We ran HSE06 on Bi<sub>2</sub>VSbO<sub>8</sub> [I-4] (at p = 5 GPa) and found that its V/N is 12.7 A^3/atom. We ran PBEsol on Na<sub>2</sub>SrAsF [P4/mmm] and found that its V/N is 20.9 A^3/atom.